Ti5Al2C3 MAX phase, face: (0 0 1); DFT-r2SCAN; surface energy γ of the (001) face with its energetically favored termination: 1.83 J m-2; electron work function ϕ of the (001) facet in its energetically favoured termination: 4.25 eV